Computed values

## amorphous InGaZnO4 cooled from the melt at 3 K/ps, In atom (bonded to 6 O; 3.88 Å from the defect) at an O vacancy (charge 0; the missing O was bonded to 1 Ga and 2 Zn; nearest metals Ga at 1.4 Å, Zn at 1.8 Å, Zn at 1.9 Å, Ga at 2.9 Å and Ga at 3.0 Å)
r2SCAN results
remark: not checked against measurements; a learned potential made the glass; with the core hole its sign may differ
initial-state indium 1s core-electron binding energy minus its mean value in the film without defects: -0.34 eV
initial-state indium 1s core-electron binding energy minus that of the same atom without the defect: -0.08 eV

## amorphous InGaZnO_x (In/Ga/Zn molar ratio 1/1/2), In atom (bonded to 4 O and 1 H; to 5 O without the defect; 2.30 Å from the defect) at an O vacancy holding one H (charge +1; as H on metal; the missing O was bonded to 2 In and 2 Zn; nearest metals Zn at 1.8 Å, In at 2.1 Å, In at 2.3 Å, Zn at 2.5 Å and In at 3.1 Å)
r2SCAN results
remark: not checked against measurements; a learned potential made the glass; without the cell's charged background, about 0.2 eV higher per unit of positive charge; with the core hole its sign may differ
initial-state indium 1s core-electron binding energy minus its mean value in the film without defects: 0.98 eV
initial-state indium 1s core-electron binding energy minus that of the same atom without the defect: 0.50 eV

## amorphous InGaZnO_x (In/Ga/Zn molar ratio 2/2/1), In atom (bonded to 6 O; 2.70 Å from the defect) at interstitial H (charge +1; as a hydroxyl; nearest metals In at 2.5 Å, In at 2.7 Å, In at 2.7 Å, In at 2.7 Å and Zn at 2.7 Å)
r2SCAN results
remark: not checked against measurements; a learned potential made the glass; includes a lasting rearrangement of the glass; without the cell's charged background, about 0.2 eV higher per unit of positive charge; with the core hole its sign may differ
initial-state indium 1s core-electron binding energy minus its mean value in the film without defects: -0.30 eV
initial-state indium 1s core-electron binding energy minus that of the same atom without the defect: -0.15 eV

## amorphous InGaZnO_x (In/Ga/Zn molar ratio 3/1/2), In atom (bonded to 5 O and 1 H; to 6 O without the defect; 2.14 Å from the defect) at an O vacancy holding one H (charge +1; as H on metal; the missing O was bonded to 4 In; nearest metals In at 2.1 Å, In at 2.3 Å, In at 2.3 Å, In at 2.5 Å and Ga at 3.5 Å)
r2SCAN results
remark: not checked against measurements; a learned potential made the glass; without the cell's charged background, about 0.2 eV higher per unit of positive charge; with the core hole its sign may differ
initial-state indium 1s core-electron binding energy minus its mean value in the film without defects: 0.37 eV
initial-state indium 1s core-electron binding energy minus that of the same atom without the defect: 0.31 eV